Calculated properties

| compound | system | theory | remark | XPS chemical shift ΔE_b of the In 3d level relative to its mean in the defect-free film [eV] |
|---|---|---|---|---|
| am-InGaZnO4 | In atom (with a share of the trapped electrons; neighbours O at 2.13, 2.15, 2.17 and 2.22 Å; nearest metal Ga at 2.74 Å; 5.53 Å from the defect) at interstitial H (charge -1; as a hydroxyl; nearest metals Ga at 2.5 Å, Ga at 2.7 Å, In at 2.7 Å, Zn at 2.7 Å and Ga at 2.8 Å) | r²SCAN ΔSCF | not checked against measurements; a learned potential made the glass; it may ionize in a larger cell; metals trap two of the electrons, and in HSE06 such forms are almost never as stable as charge +1; includes a lasting rearrangement of the glass; without the cell's charged background, about 0.2 eV higher per unit of positive charge | -0.51 |